We ran optB86b-vdW on r²SCAN geometries on vacancy-mediated migration of Cd in TaB2 (space group P6/mmm) (on the Ta sublattice, in a pair with one Ta vacancy) (remark: the same calculation in r2SCAN missed its lab check; a structure wasn't relaxed in its final electronic state) and found that its activation energy for diffusion with a frozen-in vacancy concentration is 5.86 eV. We ran PBEsol on r²SCAN geometries on vacancy-mediated migration of Be in Nb2N (space group P-31m) (on the Nb sublattice, in a pair with one Nb vacancy) (remark: the same calculation in r2SCAN missed its lab check) and found that its activation energy for diffusion with a frozen-in vacancy concentration is 2.32 eV. We ran r2SCAN meta-GGA on vacancy-mediated migration of Sc in NbAl3 (space group I4/mmm) (on the Al sublattice, in a pair with one Al vacancy) (remark: this method missed its lab check) and found that its activation energy for diffusion with a frozen-in vacancy concentration is 1.33 eV. When vacancy-mediated migration of Cr in Ni2Si (space group Pnma) (replacing nickel, paired with a nickel vacancy, b the shortest and c the longest axis) is calculated with RPBE on r²SCAN geometries (remark: the same calculation in r2SCAN missed its lab check), the activation energy for diffusion with a frozen-in vacancy concentration is 1.27 eV. When Au migration by the vacancy mechanism in TiSi2 (space group Cmcm) (on Si's site, paired with a vacancy of Si, axes a < c < b) is calculated with PBEsol on r²SCAN geometries (remark: the same calculation in r2SCAN missed its lab check), the activation energy for diffusion with a frozen-in vacancy concentration is 1.17 eV. When vacancy-mediated migration of Be in IrSi (space group Pnma) (replacing silicon, paired with a silicon vacancy, b the shortest and c the longest axis) is calculated with RPBE on r²SCAN geometries (remark: the same calculation in r2SCAN missed its lab check), the activation energy for diffusion with a frozen-in vacancy concentration is 0.63 eV. When vacancy-mediated migration of Cu in NbSi2 (space group P6222) (on the Nb sublattice, in a pair with one Nb vacancy) is calculated with PBEsol on r²SCAN geometries (remark: the same calculation in r2SCAN missed its lab check; an upper bound), the activation energy for diffusion with a frozen-in vacancy concentration is 4.41 eV. We ran r2SCAN meta-GGA on vacancy-mediated migration of Ti in Ta2AlC (space group P63/mmc) (initial configuration Ti on Al site plus V(Al), ground-state pair has Ti shifted to the Ta site) (remark: this method missed its lab check) and found that its activation energy for diffusion with a frozen-in vacancy concentration is 1.22 eV. We ran RPBE on r²SCAN geometries on vacancy-mediated migration of K in Ta2C (space group P-3m1) (on the Ta sublattice, in a pair with one Ta vacancy) (remark: the same calculation in r2SCAN missed its lab check) and found that its activation energy for diffusion with a frozen-in vacancy concentration is 1.94 eV. When Ge migration by the vacancy mechanism in ZrB2 (space group P6/mmm) (on Zr's site, paired with a vacancy of Zr) is calculated with r2SCAN meta-GGA (remark: this method missed its lab check; may not be converged with the cell's size), the activation energy for diffusion with a frozen-in vacancy concentration is 3.61 eV. When vacancy-mediated migration of Cd in Ni3Si (space group Pm-3m) (on the Ni sublattice, in a pair with one Ni vacancy) is calculated with optB86b-vdW on r²SCAN geometries (remark: the same calculation in r2SCAN missed its lab check; an upper bound), the activation energy for diffusion with a frozen-in vacancy concentration is 0.72 eV. When vacancy-mediated migration of Na in ZrSi2 (space group Cmcm) (on Si's site, paired with a Si vacancy, axes c < a < b) is calculated with PBEsol on r²SCAN geometries (remark: the same calculation in r2SCAN missed its lab check), the activation energy for diffusion with a frozen-in vacancy concentration is 1.17 eV.